DFT results

At the LAK on r2SCAN geometries level, an O atom (bonded to 2 Ga and 1 Zn; 3.80 Å from the defect) at interstitial H (charge +1; as a hydroxyl; nearest metals Zn at 2.3 Å, Zn at 2.5 Å, Ga at 2.7 Å, Ga at 3.0 Å and In at 3.0 Å) in amorphous phase of InGaZnO₄ (270 K/ps quench) (remark: such values missed their lab check; a learned potential made the glass) shows a quadrupole coupling C_Q of ¹⁷O of 5.49 MHz.
According to DFT (r2SCAN), an O atom (bonded to 3 Ga; 3.46 Å from the defect) at an O vacancy (charge 0; the missing O was bonded to 3 Ga; nearest metals Ga at 1.6 Å, Ga at 1.7 Å, Ga at 2.3 Å, Ga at 2.9 Å and Ga at 3.1 Å) in amorphous ternary oxide containing indium and gallium in a mole ratio of 1 to 2 (remark: such values missed their lab check; a learned potential made the glass) has a quadrupole coupling C_Q of ¹⁷O of 4.80 MHz and a field-gradient asymmetry η of 0.38.
At the HSE06 on r2SCAN geometries level, an O atom (bonded to 3 In and 1 Ga; 3.28 Å from the defect) at an O vacancy (charge +2; the missing O was bonded to 2 In and 1 Zn; nearest metals Zn at 2.2 Å, In at 2.3 Å, In at 2.9 Å, Ga at 3.0 Å and In at 3.6 Å) in amorphous oxide with a metal composition of In:Ga:Zn = 10:1:1 (remark: such values missed their lab check; a learned potential made the glass) shows a quadrupole coupling C_Q of ¹⁷O of 2.71 MHz.
At the DFT (r2SCAN) level, an O atom (bonded to 2 In and 1 Ga; 3.78 Å from the defect) at interstitial H (charge +1; as a hydroxyl; nearest metals In at 2.5 Å, Zn at 2.6 Å, In at 2.6 Å, Zn at 2.7 Å and Zn at 2.8 Å) in amorphous In-Ga-Zn oxide (In:Ga:Zn = 2:1:3) (remark: such values missed their lab check; a learned potential made the glass) shows a quadrupole coupling C_Q of ¹⁷O of 5.21 MHz and a field-gradient asymmetry η of 0.51.
According to HSE06 on r2SCAN geometries, an O atom (bonded to 2 Ga and 1 Zn at 1.84 to 1.98 Å) in amorphous ternary oxide containing gallium and zinc in a mole ratio of 1 to 2 (sample 5, generated by quenching, no defect introduced) (remark: such values missed their lab check; a learned potential made the glass) has a quadrupole coupling C_Q of ¹⁷O of 5.36 MHz.
At the DFT (r2SCAN) level, an O atom (neighbours Ga at 1.81 Å (which has 3 O), Zn at 1.89 Å (4 O), Ga at 2.00 Å (5 O); 2.78 Å from the defect) at an O vacancy holding one H (charge +1; as H on metal; the missing O was bonded to 3 Ga; nearest metals Ga at 1.6 Å, Ga at 2.0 Å, Ga at 3.0 Å, Ga at 3.1 Å and Zn at 3.3 Å) in amorphous ternary oxide containing gallium and zinc in a mole ratio of 5 to 1 (remark: such values missed their lab check; a learned potential made the glass; includes a lasting rearrangement of the glass) shows a quadrupole coupling C_Q of ¹⁷O of 3.65 MHz and a field-gradient asymmetry η of 0.65.
According to HSE06 on r2SCAN geometries, an O atom (bonded to 1 Ga and 2 Zn at 1.82 to 2.00 Å) in amorphous In-Ga-Zn oxide (In:Ga:Zn = 2:1:2) (defect-free, quenched sample 5) (remark: such values missed their lab check; a learned potential made the glass) has a quadrupole coupling C_Q of ¹⁷O of -2.29 MHz.
According to LAK on r2SCAN geometries, an O atom (bonded to 2 In, 1 Ga and 1 Zn; to 1 In, 2 Ga and 1 Zn without the defect; 2.05 Å from the defect) at an O vacancy with one H 6.8 Å away (charge +1; as H on metal; the missing O was bonded to 2 In, 1 Ga and 1 Zn; the metals nearest to the vacant site are Zn at 1.9 Å, In at 1.9 Å, Ga at 2.3 Å, In at 2.5 Å and In at 3.4 Å) in amorphous oxide with a metal composition of In:Ga:Zn = 3:2:1 (remark: such values missed their lab check; a learned potential made the glass; includes a lasting rearrangement of the glass) has a quadrupole coupling C_Q of ¹⁷O of -1.70 MHz.
At the DFT (r2SCAN) level, an O atom (of a hydroxyl; neighbours In at 2.17 Å (which has 6 O), In at 2.20 Å (6 O), In at 2.44 Å (6 O); H at 1.020 Å; 1.02 Å from the defect) at interstitial H (charge +1; as a hydroxyl; nearest metals In at 2.5 Å, In at 2.6 Å, In at 2.8 Å, Ga at 2.8 Å and In at 3.1 Å) in amorphous In-Ga oxide (In:Ga = 2:1) (remark: such values missed their lab check; a learned potential made the glass) shows a quadrupole coupling C_Q of ¹⁷O of -3.18 MHz and a field-gradient asymmetry η of 0.41.
At the LAK on r2SCAN geometries level, an O atom (bonded to 1 In, 1 Ga and 1 Zn; 3.45 Å from the defect) at interstitial H (charge -1; as a hydroxyl; nearest metals Ga at 2.3 Å, Zn at 2.5 Å, Ga at 2.5 Å, Ga at 2.8 Å and Zn at 3.0 Å) in amorphous oxide with a metal composition of In:Ga:Zn = 1:1:2 (remark: such values missed their lab check; a learned potential made the glass; metals trap two of the electrons, and in HSE06 such forms are almost never as stable as charge +1; includes a lasting rearrangement of the glass) shows a quadrupole coupling C_Q of ¹⁷O of 5.02 MHz.
According to HSE06 on r2SCAN geometries, an O atom (bonded to 2 Ga at 1.77 to 1.79 Å) in amorphous ternary oxide containing indium and gallium in a mole ratio of 1 to 1 (sample 8, generated by quenching, no defect introduced) (remark: such values missed their lab check; a learned potential made the glass) has a quadrupole coupling C_Q of ¹⁷O of -5.71 MHz.
According to DFT (r2SCAN), an O atom (bonded to 1 Ga and 3 Zn at 1.86 to 2.16 Å) in amorphous Ga-Zn oxide (Ga:Zn = 1:5) (defect-free, quenched sample 3) (remark: such values missed their lab check; a learned potential made the glass) has a quadrupole coupling C_Q of ¹⁷O of -3.42 MHz and a field-gradient asymmetry η of 0.88.
At the DFT (r2SCAN) level, an O atom (bonded to 2 Ga and 1 Zn at 1.85 to 1.86 Å) in amorphous In-Ga-Zn oxide (In:Ga:Zn = 4:1:1) (defect-free, quenched sample 7) (remark: such values missed their lab check; a learned potential made the glass) shows a quadrupole coupling C_Q of ¹⁷O of 4.90 MHz and a field-gradient asymmetry η of 0.69.
According to LAK on r2SCAN geometries, an O atom (bonded to 4 Zn; 2.72 Å from the defect) at an O vacancy holding two H (charge 0; as two H on metals; the missing O was bonded to 4 Zn; nearest metals Zn at 1.7 Å, Zn at 2.0 Å, Zn at 2.1 Å, Zn at 2.6 Å and In at 3.1 Å) in amorphous ternary oxide containing indium and zinc in a mole ratio of 1 to 5 (remark: such values missed their lab check; a learned potential made the glass) has a quadrupole coupling C_Q of ¹⁷O of -2.03 MHz.
According to DFT (r2SCAN), an O atom (bonded to 3 In and 1 Zn; 3.72 Å from the defect) at an O vacancy with one H 2.8 Å away (charge -1; as H on metal; the missing O was bonded to 3 In; the metals nearest to the vacant site are In at 1.4 Å, Zn at 2.0 Å, Zn at 2.4 Å, In at 2.5 Å and Zn at 3.2 Å) in amorphous ternary oxide containing indium and zinc in a mole ratio of 2 to 1 (remark: such values missed their lab check; a learned potential made the glass; the structure isn't a minimum in HSE06; it may ionize in a larger cell; metals trap two of the electrons, and in HSE06 such forms are almost never as stable as charge +1) has a quadrupole coupling C_Q of ¹⁷O of -2.25 MHz and a field-gradient asymmetry η of 0.70.
According to LAK on r2SCAN geometries, an O atom (bonded to 1 Ga and 3 Zn; to 2 Ga and 3 Zn without the defect; 2.43 Å from the defect) at an O vacancy holding two H (charge 0; as two H on metals; the missing O was bonded to 2 Ga and 2 Zn; nearest metals Zn at 1.7 Å, Ga at 2.0 Å, Ga at 2.2 Å, Zn at 2.4 Å and Zn at 3.5 Å) in amorphous ternary oxide containing gallium and zinc in a mole ratio of 2 to 1 (remark: such values missed their lab check; a learned potential made the glass) has a quadrupole coupling C_Q of ¹⁷O of -2.37 MHz.
According to DFT (r2SCAN), an O atom (bonded to 1 In, 1 Ga and 1 Zn; 2.79 Å from the defect) at an O vacancy (charge 0; the missing O was bonded to 2 In and 2 Zn; nearest metals In at 1.6 Å, In at 1.8 Å, Zn at 2.3 Å, Zn at 2.5 Å and Zn at 3.2 Å) in amorphous oxide with a metal composition of In:Ga:Zn = 3:1:1 (remark: such values missed their lab check; a learned potential made the glass; includes a lasting rearrangement of the glass) has a quadrupole coupling C_Q of ¹⁷O of 5.45 MHz and a field-gradient asymmetry η of 0.71.
According to DFT (r2SCAN), an O atom (bonded to 2 Ga and 1 Zn; 3.98 Å from the defect) at an O vacancy (charge +2; the missing O was bonded to 1 Ga and 3 Zn; nearest metals Ga at 2.1 Å, Zn at 2.2 Å, Zn at 2.3 Å, Zn at 2.4 Å and Zn at 3.7 Å) in amorphous ternary oxide containing gallium and zinc in a mole ratio of 1 to 1 (remark: such values missed their lab check; a learned potential made the glass) has a quadrupole coupling C_Q of ¹⁷O of 5.33 MHz and a field-gradient asymmetry η of 0.27.
At the HSE06 on r2SCAN geometries level, an O atom (bonded to 2 In and 1 Ga at 1.85 to 2.12 Å) in amorphous oxide with a metal composition of In:Ga:Zn = 2:3:1 (sample 4, generated by quenching, no defect introduced) (remark: such values missed their lab check; a learned potential made the glass) shows a quadrupole coupling C_Q of ¹⁷O of 4.69 MHz.
According to HSE06 on r2SCAN geometries, an O atom (bonded to 1 Ga and 2 Zn at 1.82 to 1.94 Å) in amorphous oxide with a metal composition of In:Ga:Zn = 5:1:6 (sample 6, generated by quenching, no defect introduced) (remark: such values missed their lab check; a learned potential made the glass) has a quadrupole coupling C_Q of ¹⁷O of 3.22 MHz.
According to DFT (r2SCAN), an O atom (bonded to 3 In; 3.14 Å from the defect) at interstitial H (charge +1; as a hydroxyl; nearest metals In at 2.6 Å, In at 2.7 Å, In at 2.8 Å, In at 2.9 Å and In at 2.9 Å) in non-crystalline In₂O₃ (remark: such values missed their lab check; a learned potential made the glass) has a quadrupole coupling C_Q of ¹⁷O of 3.83 MHz and a field-gradient asymmetry η of 0.14.
At the HSE06 on r2SCAN geometries level, an O atom (bonded to 1 In and 3 Zn; 2.74 Å from the defect) at an O vacancy (charge +2; the missing O was bonded to 2 In and 2 Zn; nearest metals In at 2.2 Å, Zn at 2.2 Å, In at 2.3 Å, Zn at 2.8 Å and Zn at 3.4 Å) in amorphous ternary oxide containing indium and zinc in a mole ratio of 1 to 2 (remark: such values missed their lab check; a learned potential made the glass; the sign means little, as η is near 1) shows a quadrupole coupling C_Q of ¹⁷O of 1.95 MHz.
At the HSE06 on r2SCAN geometries level, an O atom (bonded to 2 In and 1 Ga; 3.39 Å from the defect) at an O vacancy (charge +2; the missing O was bonded to 1 In, 1 Ga and 2 Zn; nearest metals Ga at 2.0 Å, Zn at 2.1 Å, Zn at 2.5 Å, In at 2.7 Å and Ga at 3.5 Å) in amorphous In-Ga-Zn oxide (In:Ga:Zn = 1:3:2) (remark: such values missed their lab check; a learned potential made the glass; includes a lasting rearrangement of the glass; the sign means little, as η is near 1) shows a quadrupole coupling C_Q of ¹⁷O of 4.72 MHz.
According to HSE06 on r2SCAN geometries, an O atom (bonded to 1 In, 2 Ga and 1 Zn; to 1 In, 1 Ga and 1 Zn without the defect; 3.76 Å from the defect) at an O vacancy (charge +2; the missing O was bonded to 1 In, 1 Ga and 2 Zn; nearest metals Zn at 2.6 Å, In at 2.6 Å, Ga at 2.7 Å, Zn at 2.8 Å and Ga at 3.2 Å) in amorphous oxide with a metal composition of In:Ga:Zn = 1:1:4 (remark: such values missed their lab check; a learned potential made the glass) has a quadrupole coupling C_Q of ¹⁷O of -2.65 MHz.
According to DFT (r2SCAN), an O atom (bonded to 2 In and 2 Ga; 3.15 Å from the defect) at an O vacancy (charge +2; the missing O was bonded to 3 Ga; nearest metals Ga at 1.7 Å, Ga at 2.1 Å, Ga at 2.2 Å, Ga at 2.5 Å and Ga at 3.3 Å) in amorphous ternary oxide containing indium and gallium in a mole ratio of 1 to 5 (remark: such values missed their lab check; a learned potential made the glass) has a quadrupole coupling C_Q of ¹⁷O of 1.92 MHz and a field-gradient asymmetry η of 0.61.
According to HSE06 on r2SCAN geometries, an O atom (bonded to 4 Ga; to 3 Ga without the defect; 3.95 Å from the defect) at an O vacancy holding one H (charge +1; as H on metal; the missing O was bonded to 3 Ga; nearest metals Ga at 1.8 Å, Ga at 2.2 Å, Ga at 2.3 Å, Ga at 3.1 Å and Ga at 3.6 Å) in non-crystalline Ga₂O₃ (remark: such values missed their lab check; a learned potential made the glass; the sign means little, as η is near 1) has a quadrupole coupling C_Q of ¹⁷O of -2.43 MHz.
According to DFT (r2SCAN), an O atom (bonded to 3 In; 2.98 Å from the defect) at interstitial H (charge -1; as H on metal; nearest metals In at 1.9 Å, In at 2.0 Å, In at 2.9 Å, Zn at 3.1 Å and Zn at 3.4 Å) in amorphous ternary oxide containing indium and zinc in a mole ratio of 5 to 1 (remark: such values missed their lab check; a learned potential made the glass; usually not the lowest form at this charge) has a quadrupole coupling C_Q of ¹⁷O of 5.33 MHz and a field-gradient asymmetry η of 0.27.
According to DFT (r2SCAN), an O atom (bonded to 2 In and 1 Ga at 1.84 to 2.18 Å) in amorphous oxide with a metal composition of In:Ga:Zn = 1:2:1 (sample 8, generated by quenching, no defect introduced) (remark: such values missed their lab check; a learned potential made the glass) has a quadrupole coupling C_Q of ¹⁷O of 5.16 MHz and a field-gradient asymmetry η of 0.28.
According to HSE06 on r2SCAN geometries, an O atom (bonded to 1 Ga and 3 Zn; 3.91 Å from the defect) at an O vacancy (charge 0; the missing O was bonded to 3 In; nearest metals In at 1.9 Å, In at 1.9 Å, In at 2.3 Å, Zn at 3.5 Å and Zn at 3.5 Å) in amorphous oxide with a metal composition of In:Ga:Zn = 3:1:2 (remark: such values missed their lab check; a learned potential made the glass) has a quadrupole coupling C_Q of ¹⁷O of -3.38 MHz.
At the DFT (r2SCAN) level, an O atom (bonded to 1 In and 3 Zn at 1.92 to 2.13 Å) in amorphous In-Zn oxide (In:Zn = 1:3) (defect-free, quenched sample 7) (remark: such values missed their lab check; a learned potential made the glass) shows a quadrupole coupling C_Q of ¹⁷O of -1.96 MHz and a field-gradient asymmetry η of 0.78.